Calculated properties

| compound | space group | case | functional | remark | calculated E_LUMO − E_HOMO [eV] |
|---|---|---|---|---|---|
| Si7C | I-42m, tetragonal | C_{i}^{0} center, calculated in a cell of 32 atoms | WC | - | 0.181 |
| WMoS2Te2 | R3m, rhombohedral | Bi_{S} center (next to 3 Mo), 1/8 substitution | LDA | doubtful: the moment doesn't fit the electron count, so bands are partly filled on this k-mesh | 0.000 |
| Al3B5N5P3 | Cm, monoclinic | V_{B}^{0} center (site 1 of 5), calculated in a cell of 32 atoms | DD-PBE0 | - | 0.000 |
| NbV2Al | Fm-3m, cubic | W_{Nb} center, 1/8 substitution | PBEsol | - | 0.000 |
| Bi3InTe6 | Cm, monoclinic | I_{Te} center (site 6 of 6), 1/18 substitution | LDA | - | 0.000 |
| In2Al4N3P3 | P3m1 | Ge substituting for Al (site 4 of 4), 1 in 12 | r2SCAN | - | 0.000 |
| Pb2SnSeTe2 | P3m1 | neutral Se-on-Sn antisite, 24-atom cell | LDA | doubtful: the moment doesn't fit the electron count, so bands are partly filled on this k-mesh | 0.000 |
| Fr5AgSb2 | R-3m, rhombohedral | Sn_{Sb} center, 1/8 substitution | mTASK | - | 0.000 |